Calculations on Rb2GaSb2 [Pnma] with r2SCAN+rVV10 yield an electron mass parallel to the a-axis of 0.43 m_0, a conduction-band effective mass along b of 1.3 m_0 and an electron effective mass along the c axis of 2.0 m_0.

Calculations on NaAl11O17 [R3m] with r²SCAN yield a conduction-band effective mass parallel to the ab plane of 0.47 m_0 and an electron effective mass along the c axis of 0.45 m_0.

Calculations on TlBr [Cmcm] with r2SCAN+rVV10 yield an electron effective mass along the c axis of 0.28 m_0, an electron mass parallel to the a-axis of 0.30 m_0 and a conduction-band effective mass along b of 0.32 m_0. In experiments on TlBr (CsCl structure, Pm-3m), the electron mass is 0.525 m_e (polaron mass, R point). In experiments on TlBr (phase not stated), the electron mass is 0.525 m_e (polaron mass, at 5 K or lower, cyclotron resonance).

Calculations on C₁₀H₁₀CuN₂O₆P₂ [P1̄, No. 2] with r2SCAN+rVV10 yield an electron mass parallel to the a-axis of 8.7 m_0 and an electron effective mass along a direction 11° from [011̄] of 42 m_0.

With r²SCAN, we obtain for α-Ba₂ZrF₈ a conduction-band effective mass along b of 6.4 m_0.

With r²SCAN, we obtain for CuAlTeSe [I2₁2₁2₁, No. 24] an electron effective mass along the c axis of 0.19 m_0, a conduction-band effective mass along b of 0.19 m_0 and an electron mass parallel to the a-axis of 0.20 m_0.

With r²SCAN, we obtain for LiNbO₃ [C2/c, No. 15] an electron effective mass along a direction 2° from [100] of 1.8 m_0, a conduction-band effective mass along b of 12 m_0 and an effective mass of electrons at an angle of 2° to the normal of the ab plane of 20 m_0.

With r²SCAN, we obtain for GdFeON [Pca2₁, No. 29] an electron mass parallel to the a-axis of 1.3 m_0, an electron effective mass along the c axis of 1.8 m_0 and a conduction-band effective mass along b of 25 m_0.